Simulation summary

Task: estimate the RPBE on r2SCAN geometries result for dissolved Os in MoC (molybdenum monocarbide) [P-6m2] (element-rich limits at μ<sub>i</sub> = μ<sub>i</sub>(pure element) or where a vacancy formation energy reaches zero, other compounds neglected) (remark: the same calculation in r2SCAN missed its lab check; this route is in doubt).
Answer: equilibrium activation energy for diffusion by the C vacancy mechanism, relative to its most stable site (Mo-rich limit) 9.14 eV and activation energy for C-vacancy-mediated diffusion at equilibrium under C-rich conditions, referenced to the most stable site 10.25 eV